crystal & system & method & local moment on the F atom (charge 0, in its PAW sphere) [μB] \\
\hline
4H-carborundum & F-for-C substitution (F_C), Wyckoff 2b site, 4-fold coordinated by Si, mean neighbour distance 1.88 Å & r²SCAN & 0.01 \\